{"formula": "Ga2TeSe2", "sg": "P1", "xc": "OFR2", "remark": "doubtful: it includes the strain energy of another functional's geometry", "enthalpy of mixing ΔH_mix from the Cc end members Ga2Se3 and Ga2Te3 [meV per atom]": 7.807}